Simulation summary

Formula & Symmetry & Case & Theory & Remark & Result \\
\hline
Ag2BiSbO2S2 & Imma & - & HSE06+D3 & - & calculated electronic band gap 1.17 eV \\
FeBi2HfO6 (iron bismuth hafnium oxide) & No. 14 & point defect Sn_{Bi}, site fraction 1/8 & GGA-PBEsol & - & total spin magnetic moment of the cell 17 μB; maximum local spin moment 3.585 μB \\
Cd2ZnTe3 & Cc & (010) surface, 6.7 Å film & r²SCAN & - & calculated electronic band gap 2.00 eV \\
LaAg2Al3 & P6/mmm & Y substituting for La, 1 in 9 & r²SCAN & - & a-axis length 5.585 Å; unit-cell parameter c 4.378 Å; average nearest-neighbor distance at the 18-coordinate dopant site 3.413 Å; ΔV/V (per-atom volumes) -0.663 % \\
Nb-Zr-V-Cr compound Nb6Zr2VCr3 & No. 65 & - & SOGGA11 & doubtful: it includes the strain energy of another functional's geometry & formation energy 0.12 eV per atom \\
HfZr2NbN4 (hafnium zirconium niobium nitride) & No. 160 & (11-20) surface, slab thickness = 6.4 Å & TM & - & electronic density of states near the Fermi level (within about 0.2 eV) 0.523 states/eV per atom \\
Ni2CuSb (nickel copper antimonide) & No. 225 & (110) surface, slab thickness = 8.3 Å & HSE12s+SOC & - & electronic density of states near the Fermi level (within about 0.2 eV) 0.467 states/eV per atom \\
ordered Mg0.5Cd0.25Zn0.25Te & No. 160 & (11-20) surface, slab thickness = 6.7 Å & HISS & - & ionisation energy 6.22 eV \\